DFT results

Formula	Case	Theory	Remark	Electronic energy of reaction [eV]	Reaction free energy ΔG(T = 200 °C, pi = 1 bar for each gas) [eV]	Reaction free energy ΔG(T = 300 °C, pi = 1 bar for each gas) [eV]	Reaction free energy ΔG(T = 400 °C, pi = 1 bar for each gas) [eV]
reaction Ru(EtCp)2(g) + 4 chd(g) → Ru(s) + 19/3 C6H6(g) + 6 H2(g)	chd: 1,3-cyclohexadiene	rev-vdW-DF2	this method missed its lab check, putting depositions too far uphill	-0.03	-5.51	-6.39	-7.29
reaction MoHCp(CO)3(g) + 5 NH3(g) → Mo(s) + 5 HCN(g) + 3 CO(g) + 8 H2(g)	-	optB88-vdW//rev-vdW-DF2	this method missed its lab check, putting depositions too far uphill	12.33	3.89	2.53	1.15
reaction Rh(CH2CHCH2)(CO)2(g) + 3 (CH3)2NNH2(g) → Rh(s) + 3 CH3NCH2(g) + 3 HCN(g) + 2 CO(g) + 11/2 H2(g)	-	rev-vdW-DF2	this method missed its lab check, putting depositions too far uphill	6.61	-1.38	-2.71	-4.05
reaction Ir(EtCp)(cod)(g) + 9/2 CH3CH2OH(g) → Ir(s) + 9/2 CH3CHO(g) + 15/2 C2H4(g)	cod: 1,5-cyclooctadiene	rev-vdW-DF2	this method missed its lab check, putting depositions too far uphill	6.23	-0.21	-1.37	-2.52